## CoNiB (space group Fdd2), Ga substituting for Co, 1 in 8
r2SCAN results
substitution energy: 0.55 eV

## Ba2TbNbO6 (space group I4/m)
PBEsol results
largest spin moment on one atom: 5.792 μB

## B2 CoGa (space group Pm-3m), Bi substituting for Ga, 1 in 16
PBEsol results
lattice constant a: 2.883 Å
mean distance from the doped site to its 8 nearest neighbours: 2.557 Å
change in volume per atom: 3.082 %

## tetragonal AuRbC$_2$ (space group P4/mmm, tetragonal), substitutional Sr impurity at the Rb site, 1 out of 8
optB88-vdW results
remark: doubtful: it includes the strain energy of another functional's geometry
substitution energy: -0.58 eV